Crystal, Symmetry, Functional, Remark, Result
YAuO2, R-3m, hybrid DFT (HSE06), -, computed minimum direct band gap 3.60 eV; density 8.02 g/cm³; formation energy ΔE_cp relative to the most competing phases 30 meV/atom
RbFe3O5, R32, DFT (r2SCAN), -, computed minimum direct band gap 1.57 eV
BeCO3, "P-6, no. 174", DFT (PBE), -, computed minimum direct band gap 5.11 eV
Cd3SbTeSe3I, "P6_3mc, no. 186", hybrid DFT (HSE06), -, computed minimum direct band gap 2.66 eV
CsBa2YPa2O9, "P-3m1, no. 164", hybrid DFT (HSE06), -, computed minimum direct band gap 5.34 eV
Dy3CuSiSe7, "P6_3, no. 173", r²SCANh, 4f levels left out, computed minimum direct band gap 2.70 eV
LiMoO2, "R-3m, no. 166", r²SCAN+U, -, computed minimum direct band gap 3.54 eV
Tl2Pb2Se3, "R-3m, no. 166", hybrid DFT (HSE06), -, computed minimum direct band gap 0.63 eV
Ba3In2S5Cl2, "I4/mmm, no. 139", hybrid DFT (HSE06), -, computed minimum direct band gap 0.90 eV
Tl2PdF4, I4/mmm, DFT (r2SCAN), -, computed minimum direct band gap 1.97 eV
MgSiF6, Fm-3m, r²SCAN0, -, computed minimum direct band gap 11.49 eV; density 2.88 g/cm³; formation energy ΔE_cp relative to the most competing phases 6 meV/atom
CsClO4, "P4_2/nmc, no. 137", hybrid DFT (HSE06), -, computed minimum direct band gap 7.64 eV
RbNaTiO3, "C2/c, no. 15", hybrid DFT (HSE06), -, computed minimum direct band gap 5.39 eV
RbLi2Bi, "Fm-3m, no. 225", hybrid DFT (HSE06), -, computed minimum direct band gap 1.02 eV
Lu3YAl4O12, "Pm, no. 6", DFT (r2SCAN), -, computed minimum direct band gap 6.74 eV
Co3Ti3SbTe3, "R3m, no. 160", hybrid DFT (HSE06), -, computed minimum direct band gap 1.30 eV